First-principles data

Si(100)-(2×1), with one NH2 and one H on each dimer, and every NH2 on the same side of the row, F atom (bonded to Cl; accepting an H bond from N; one of 3 alike) of intact adsorbed ClF3, coverage 0.85 per nm² by r2SCAN ΔSCF on r2SCAN+rVV10 geometries (remark: not checked against measurements; at best metastable, as a reacted form is lower) -> initial-state F 1s core-level shift vs. F bonded to Cl in gas-phase ClF3, averaged over 3 such atoms -2.46 eV